Calculated properties

Sb4Se3Te3 (space group Pm), two-dimensional crystal, 1 ML; GGA-PBE (remark: doubtful); valence band maximum below the vacuum level: 5.23 eV
titania (TiO2) (space group Pnma), (010) facet, 3.7 Å thick film; LDA; valence band maximum below the vacuum level: 8.14 eV; vs lab value: TiO2 (anatase, I41/amd): ionisation energy = 7.3 eV (valence band maximum relative to vacuum)
(11-20) rhombohedral germanium monotelluride surface, 10.5 Å thick film; GGA-PBE; valence band maximum below the vacuum level: 4.87 eV
germanium monoselenide (GeSe), two-dimensional crystal; GGA-PBEsol; valence band maximum below the vacuum level: 4.59 eV